DFT results

GGA-PBE predicts that a neutral Sn-on-Si antisite in SnSiO4 in P-421m (24-atom cell, from the pure elements) (remark: doubtful: it includes the strain energy of another functional's geometry) has a defect formation energy of 4.62 eV.